{"compound": "orthorhombic CoGeF₄", "space_group": "Pmn2₁, No. 31", "method": "PBEsol+DMFT", "largest paramagnetic-state d-shell local moment at long times [μB]": 2.936, "highest instantaneous on-site magnetic moment of the d electrons [μB]": 2.947}